DFT results

CaLaSi4 (I-4m2)
functional: DFT (r2SCAN)
mean Bader charge (Ca): 1.39 e
mean Bader charge (La): 1.42 e
mean Bader charge (Si): -0.70 e

tetragonal SrScAs (strontium scandium arsenide) (P4/nmm, #129)
functional: r2SCAN+rVV10
unscreened plasma energy of free electrons: 2.29 eV
least unscreened plasma energy over polarisations: 2.06 eV
lowest plasmon: 13.09 eV
sunlight absorbed by an opaque piece: 67 %
daylight through a 10 nm film: 60 %
width of hyperbolic range: 0.00 eV

orthorhombic CaCo2SiC (Cmcm, #63)
functional: DFT (r2SCAN)
quadrupole coupling size (Co): 60.7 MHz
highest NQR line (Co): 12.6 MHz
field gradient Vzz (Si): 2.82 ×10²¹ V/m²
field gradient's asymmetry (Si): 0.19
field gradient Vzz (C): -3.15 ×10²¹ V/m²
field gradient's asymmetry (C): 0.39

monoclinic ordered Sr0.5Ca0.5PbCl4 (P2/m, #10)
functional: r2SCAN shifted to the HSE06 gap + spin-orbit coupling
onset of direct absorption at 1 per μm: 4.29 eV
calculated onset above band gap: 0.41 eV
onset of direct absorption at 10 per μm: 4.48 eV
direct absorption at 589 nm: 0.00 per μm
efficiency of an ideal solar cell 0.5 μm thick by direct absorption: 0.0 %

tetragonal Hf-Cu-In compound Hf2CuIn (I4/mmm, #139)
functional: DFT (r2SCAN)
field gradient Vzz (Cu): 0.28 ×10²¹ V/m²
field gradient's asymmetry (Cu): 0.00
quadrupole coupling size (Cu): 1.49 MHz
highest NQR line (Cu): 0.746 MHz
field gradient Vzz (In): -0.35 ×10²¹ V/m²
field gradient's asymmetry (In): 0.00

Ca4Ti4O11 (Pm)
functional: r2SCAN+U
elastic constant (C44): 63.7 GPa
elastic constant (C55): 67.4 GPa
elastic constant (C66): 61.8 GPa
elastic constant (C15): 6.9 GPa
elastic constant (C25): -14.3 GPa
elastic constant (C35): -7.3 GPa

cubic Sc-Nb-Rh compound ScNbRh6 (Fm-3m, #225)
functional: DFT (r2SCAN)
nearest neighbours (Nb–Rh): 2.74 Å
nearest neighbours (Sc–Rh): 2.74 Å

Zr2CBi (R3m)
functional: DFT (r2SCAN)
interband ε2 (3 eV): 13
interband ε2 (5 eV): 11

BaZn2Al2 (I4/mmm)
functional: DFT (r2SCAN)
states at the Fermi level: 0.39 per eV per atom

Rh3AuB (R-3m)
functional: DFT (r2SCAN)
mean Bader basin volume (Rh): 14.4 Å³
mean Bader basin volume (Au): 17.9 Å³
mean Bader basin volume (B): 6.3 Å³

monoclinic BaSnSiS4 (P2_1/m, #11)
functional: r2SCAN+rVV10
formation energy: -1.26 eV per atom

monoclinic Ca2HfMoO6 (calcium hafnium molybdenum oxide) (P2_1/c, #14)
functional: r2SCAN+U
Curie Weiss temperature: -5.5 K

rhombohedral Sc-Rh-Ag-Au compound Sc4RhAgAu2 (R-3m, #166)
functional: DFT (r2SCAN)
states at the Fermi level: 0.70 per eV per atom

monoclinic RbAgMnCl4 (rubidium silver manganese chloride) (P2_1/m, #11)
functional: r2SCAN+U+rVV10 shifted to the HSE06 gap
onset of direct absorption at 1 per μm: 4.80 eV
calculated onset above band gap: 0.39 eV
onset of direct absorption at 10 per μm: 5.74 eV
direct absorption at 589 nm: 0.00 per μm
efficiency of an ideal solar cell 0.5 μm thick by direct absorption: 0.0 %

rhombohedral Mg-Ag-Au compound Mg4AgAu2 (R-3m, #166)
functional: DFT (r2SCAN)
interband ε2 (3 eV): 8.0
interband ε2 (5 eV): 3.4

Ti3NiIr2Al3 (P-62m)
functional: DFT (r2SCAN)
elastic constant (C11): 312 GPa
elastic constant (C12): 138 GPa
elastic constant (C13): 122 GPa
elastic constant (C33): 277 GPa
elastic constant (C44): 109 GPa

orthorhombic Hf-Ir-Al compound Hf2Ir2Al (Immm, #71)
functional: DFT (r2SCAN)
colour CIELAB (L*): 71
colour CIELAB (a*): 12
colour CIELAB (b*): 3
colour CIELAB (C*): 12

tetragonal KSr2BiF8 (potassium strontium bismuth fluoride) (I4/mmm, #139)
functional: r2SCAN shifted to the HSE06 gap
refractive index at long wavelengths: 1.56
electronic permittivity: 2.43
refractive index at 589 nm: 1.57
birefringence at long wavelengths: 0.006
birefringence at 589 nm: 0.006
Abbe number: 57

CaHg3Cl8 (Cm)
functional: r2SCAN+rVV10
nearest neighbours (Hg–Cl): 2.40 Å
nearest neighbours (Ca–Cl): 2.64 Å

triclinic C22H4F8O2 (P-1, #2)
functional: r2SCAN+rVV10
electrons per atom (filled shells, C 2p): 2.5
band centre from the valence band top (filled shells, C 2p): -5.49 eV
electrons per atom (filled shells, H 1s): 0.7
band centre from the valence band top (filled shells, H 1s): -5.96 eV
electrons per atom (filled shells, O 2p): 4.6
band centre from the valence band top (filled shells, O 2p): -3.15 eV

monoclinic Cs2Hg2PdCl8 (cesium mercury palladium chloride) (C2/m, #12)
functional: r2SCAN+rVV10
distance to the next valence band: 0.00 eV

tetragonal Ti-Mn-Ga compound TiMnGa4 (P4/mmm, #123)
functional: DFT (r2SCAN)
mean Bader basin volume (Ti): 10.6 Å³
mean Bader basin volume (Mn): 13.2 Å³
mean Bader basin volume (Ga): 20.0 Å³

hexagonal Ti-Pt compound Ti5Pt3 (P6_3/mcm, #193)
functional: DFT (r2SCAN)
states at Fermi level with spin-orbit coupling: 0.61 per eV per atom
cohesive energy with spin-orbit coupling: 5.70 eV/atom

orthorhombic Cs-Hg-Sn compound Cs3HgSn4 (Pmmn, #59)
functional: DFT (r2SCAN)
mean Bader basin volume (Cs): 44.8 Å³
mean Bader basin volume (Hg): 35.2 Å³
mean Bader basin volume (Sn): 46.3 Å³

monoclinic Mg-Pd-Zn compound Mg2Pd3Zn4 (C2/m, #12)
functional: DFT (r2SCAN)
plasma frequency: 6.17 eV
rms Fermi velocity: 8.80 ×10⁵ m/s
resistivity times mean free path: 11.9 ×10⁻¹⁶ Ω m²
lowest plasma frequency: 5.79 eV
highest plasma frequency: 6.49 eV
resistivity times mean free path along best axis: 11.0 ×10⁻¹⁶ Ω m²

PbPo (Fm-3m)
functional: r2SCAN+rVV10
bulk over shear modulus: 1.67
longitudinal sound speed: 2.82 km/s
transverse sound speed: 1.62 km/s
mean sound speed: 1.80 km/s
Debye temperature: 162 K
minimum lattice thermal conductivity: 0.31 W/(m K)

orthorhombic Fe-Pd-Pt compound Fe3Pd2Pt (Cmmm, #65)
functional: DFT (r2SCAN)
mean Bader charge (Fe): 0.65 e
mean Bader charge (Pd): -0.51 e
mean Bader charge (Pt): -0.92 e

tetragonal Na2PmYF8 (sodium promethium yttrium fluoride) (I-4m2, #119)
functional: DFT (r2SCAN)
nearest neighbours (Y–F): 2.28 Å
nearest neighbours (Pm–F): 2.35 Å
nearest neighbours (Na–F): 2.41 Å

monoclinic LaMgFeSnO6 (Pc, #7)
functional: r2SCAN+U
mean electron effective mass: 46.00 electron masses

monoclinic MgMnCl6 (magnesium manganese chloride) (C2, #5)
functional: r2SCAN+U+rVV10
shear modulus: 10.5 GPa
Young's modulus: 26.7 GPa
Poisson ratio: 0.27
density: 2.63 g/cm³
hydrostatic bulk modulus: 17.5 GPa
universal anisotropy index: 2.6

PuI3Br (Imma)
functional: r2SCAN+rVV10
field gradient Vzz (Br): -14.3 ×10²¹ V/m²
field gradient's asymmetry (Br): 0.17
quadrupole coupling size (Br): 107 MHz
highest NQR line (Br): 53.8 MHz

tetragonal MgGa2GeN4 (I-42m, #121)
functional: r2SCAN shifted to the HSE06 gap
refractive index at 589 nm (across c): 2.24
refractive index at 589 nm (along c): 2.26